At the B3LYP-D4/C-PCM level, the first activated complex in the rupture of the Si-O bond of the SiO<sub>2</sub> model cluster Si(OH)<sub>2</sub>F-OSi(OH)<sub>3</sub> by H2O in aqueous medium (1 further explicit water, in pure water, associative path; at this point: Si-O forms) shows a Si–O distance to the leaving group of 1.626 Å, an abs(ν<sub>imag</sub>) of 160 cm⁻¹, a bond-forming Si–O distance of 2.310 Å and an angle of the bond being formed to the leaving-group bond of 85 degrees.